Simulation summary

compound	system	method	minimum bond length from adsorbed-species nitrogen to surface iridium [Å]	minimum bond length from adsorbed-species carbon to surface iridium [Å]	longest carbon-nitrogen bond length in the adsorbate [Å]	d(C–C) in the adsorbate [Å]
HMe-amd adsorbed on Ir(111)	HMe-amd: N,N'-dimethylacetamidine	rev-vdW-DF2	2.09	2.08	1.54	1.52